DFT results

(110) Ta3W4Cr surface in No. 123, 11.1 Å film by SOGGA → density of states within about 0.2 eV of the Fermi level 0.723 states/eV per atom
(100) HfNi2Cu surface in No. 139, 3.8 Å film by AM05 (remark: doubtful) → density of states within about 0.2 eV of the Fermi level 0.971 states/eV per atom
AuNiSb in F-43m, (110) surface, 4.2 Å film by LDA → density of states within about 0.2 eV of the Fermi level 0.941 states/eV per atom
(001) ZrCoSi surface in No. 62, 17.6 Å film by LDA → density of states within about 0.2 eV of the Fermi level 0.818 states/eV per atom
(10-11) Ta6Al7 surface in No. 166, 8.7 Å film by HSE06 → density of states within about 0.2 eV of the Fermi level 0.445 states/eV per atom
Ir2Si in Pnma, (010) surface, 4.0 Å film by PBEsol → density of states within about 0.2 eV of the Fermi level 1.063 states/eV per atom
MgScPtAu in No. 216 by HSE06 → density of states within about 0.2 eV of the Fermi level 0.405 states/eV per atom, mean Fermi velocity 9.525 10⁵ m/s
(110) TaMn surface in No. 221, 6.4 Å film by optB88-vdW → density of states within about 0.2 eV of the Fermi level 1.013 states/eV per atom, spin polarisation near the Fermi level -39.28 %, largest spin moment on one atom 1.401 μB
CuGeP2, slab model of the (110) surface, about 8 Å thick (on the ordered crystal's own axes) by PBEsol → density of states within about 0.2 eV of the Fermi level 0.331 states/eV per atom
MgCu2Zn4 in No. 166 by r2SCAN → density of states within about 0.2 eV of the Fermi level 0.181 states/eV per atom
(10-10) Fe3In surface in No. 194, 9.3 Å film by WC → density of states within about 0.2 eV of the Fermi level 0.932 states/eV per atom, spin polarisation near the Fermi level -39.40 %, largest spin moment on one atom 2.498 μB
AgSn4Se5 in I4/m, (110) surface, 13.0 Å film by BLYP → density of states within about 0.2 eV of the Fermi level 0.366 states/eV per atom
(110) PdAg2GaF6 surface in No. 2, 9.7 Å film by r2SCAN (remark: doubtful: the cells may differ in a second way, such as a distortion that only some of them made, so their differences needn't come from the stated change) → density of states within about 0.2 eV of the Fermi level 0.350 states/eV per atom
(0001) ScFe6Ge4 surface in No. 166, 19.6 Å film by PBEsol (remark: not the ground state) → density of states within about 0.2 eV of the Fermi level 0.968 states/eV per atom, spin polarisation near the Fermi level -28.84 %, largest spin moment on one atom 2.038 μB
Ta2NbRu2Cu in P4mm by HSE06 → density of states within about 0.2 eV of the Fermi level 0.456 states/eV per atom
CaMgYZn, slab model of the (110) surface, about 10 Å thick, with Li for the outermost Ca by r2SCAN → density of states within about 0.2 eV of the Fermi level 0.718 states/eV per atom
Co2ZnSn4 in R-3m, (10-11) surface, 3.6 Å film by r²SCAN+rVV10 (remark: doubtful) → density of states within about 0.2 eV of the Fermi level 0.766 states/eV per atom
V9Ir in No. 12 by HSEsol+SOC → density of states within about 0.2 eV of the Fermi level 0.865 states/eV per atom
HfVO4, slab model of the (001) surface, about 10 Å thick ({110} on the underlying tetragonal axes), with Se for the outermost O by r2SCAN (remark: doubtful) → density of states within about 0.2 eV of the Fermi level 0.116 states/eV per atom, spin polarisation near the Fermi level 67.59 %
K2NaZnF6, slab model of the (110) surface, about 9 Å thick by BEEF-vdW → density of states within about 0.2 eV of the Fermi level 0.804 states/eV per atom
ScZr4N4 in I4/m, (001) surface, 9.1 Å film by r2SCAN → density of states within about 0.2 eV of the Fermi level 0.456 states/eV per atom
TaSn2SSe5 in No. 8, two-dimensional crystal, 1 layer by HSE06+D3(BJ) → density of states within about 0.2 eV of the Fermi level 0.148 states/eV per atom
BaGa3Al in No. 107 by rev-vdW-DF2 → density of states within about 0.2 eV of the Fermi level 0.292 states/eV per atom
RhCo3Pt in R3m, (11-20) surface, 3.9 Å film by r2SCAN → density of states within about 0.2 eV of the Fermi level 0.964 states/eV per atom, spin polarisation near the Fermi level -54.13 %, largest spin moment on one atom 2.218 μB